Ga2Si2O7 [C2/c] by G₀W₀@r2SCAN (with r2SCAN's spin-orbit coupling added) -> calculated least direct gap by G0W0 with spin-orbit coupling 7.30 eV, calculated excess of the least direct gap over the band gap by G0W0 with spin-orbit coupling 0.00 eV
tetragonal SrHfO3 [I4/mcm] by G₀W₀@r2SCAN (with r2SCAN's spin-orbit coupling added) -> calculated least direct gap by G0W0 with spin-orbit coupling 6.37 eV, calculated excess of the least direct gap over the band gap by G0W0 with spin-orbit coupling 0.03 eV